First-principles data

Within HISS, In3Ga3S2Se4 (P3m1) is found to have a calculated largest spacing between adjacent energy levels near the Fermi level of 1.220 eV and a calculated HOMO-LUMO gap of 1.220 eV.
Within HSE06 hybrid DFT, the F_O defect (5-fold site) in MgLa₂TiO₆ (C2/m, monoclinic) (1 out of 18) is found to have a calculated largest spacing between adjacent energy levels near the Fermi level of 4.220 eV, a calculated HOMO-LUMO gap of 0.000 eV, a net magnetic moment of the simulation cell (spin only) of 1 Bohr magnetons and a maximum spin magnetic moment on a single atom of 0.329 Bohr magnetons.
The Ge_Si defect (site 8 of 10) in SnSi₅ (P1, triclinic) (1 out of 30) was studied in evGW0@r²SCAN, where its calculated largest spacing between adjacent energy levels near the Fermi level equals 0.595 eV and its calculated HOMO-LUMO gap equals 0.595 eV.
Within RS-DDH, Zr₂FePtSb₂ (I4̄2d, tetragonal) is found to have a calculated largest spacing between adjacent energy levels near the Fermi level of 1.397 eV and a calculated HOMO-LUMO gap of 1.397 eV.
Within HSE06 hybrid DFT, TiSiO₄ (F4̄3m, cubic) is found to have a calculated largest spacing between adjacent energy levels near the Fermi level of 5.947 eV and a calculated HOMO-LUMO gap of 5.947 eV.
Within vdW-DF-cx, the neutral As_P defect (next to 4 Ga) in InGaPAs (P4̄m2, tetragonal) (32-atom simulation cell) is found to have a calculated largest spacing between adjacent energy levels near the Fermi level of 0.366 eV and a calculated HOMO-LUMO gap of 0.366 eV.
Within HSE12, Cd substituting for Li in K5LiSb2 (R-3m) (1 in 4) is found to have a calculated largest spacing between adjacent energy levels near the Fermi level of 0.913 eV and a maximum spin magnetic moment on a single atom of 0.029 Bohr magnetons.
Within HSE06 hybrid DFT, the neutral Vac_Li defect in Na₂LiIrCl₆ (R3, rhombohedral) (40-atom simulation cell) is found to have a calculated largest spacing between adjacent energy levels near the Fermi level of 3.307 eV, a calculated HOMO-LUMO gap of 0.000 eV, a net magnetic moment of the simulation cell (spin only) of 1 Bohr magnetons and a maximum spin magnetic moment on a single atom of 0.207 Bohr magnetons.
Within HSE06 hybrid DFT, B substituting for Ge (site 1 of 3) in CaGe2O5 (P-1) (1 in 8) (remark: doubtful) is found to have a calculated largest spacing between adjacent energy levels near the Fermi level of 2.269 eV.
Within M05, the Tl_In defect in ZnInAlTe₄ (I4̄, tetragonal) (1 out of 8) is found to have a calculated largest spacing between adjacent energy levels near the Fermi level of 2.457 eV and a calculated HOMO-LUMO gap of 2.457 eV.
InAl₃AsSb₃ (Amm2, orthorhombic) was studied in HSE06 hybrid DFT, where its calculated largest spacing between adjacent energy levels near the Fermi level equals 1.000 eV and its calculated HOMO-LUMO gap equals 1.000 eV.
Within PBE0@PBE, a neutral C vacancy (site 1 of 6) in SnSi5C6 (Cm) (36-atom cell) is found to have a calculated largest spacing between adjacent energy levels near the Fermi level of 1.389 eV and a calculated HOMO-LUMO gap of 1.389 eV.